Calculated properties

## W2Pt2S6TeSe (Cm)
GFN1-xTB (tight binding) results
calculated band gap: 0.00 eV